| Formula | Symmetry | System | Method | Remark | Result | lab value |
|---|---|---|---|---|---|---|
| ordered Ga0.5Al0.5N | P3m1, trigonal | - | DFT-PBEsol | - | lattice parameter along the a axis 3.146 angstrom; c lattice constant 5.096 angstrom; density 4.741 g/cm^3; average distance from each atom to its closest neighbor 1.909 angstrom; smallest first-neighbour distance of nitrogen 1.898 angstrom; longest N–X distance (X = first-shell neighbor) 1.960 angstrom | - |
| La4LuSc3O12 | P-1, triclinic | +3% shear strain between [010] and [100] | DFT-r2SCAN | - | calculated band gap E_g 4.36 eV | - |
| NiO | R-3m, rhombohedral | - | DFT-PBEsol | doubtful | hole conductivity effective mass (directional harmonic mean) 0.904 m0 | NiO (rocksalt, Fm-3m): hole mass = 6 m_e |
| Ba3SnNb2O9 | P-3m1, trigonal | - | DFT-PBE | - | calculated E_g (direct) 1.160 eV | - |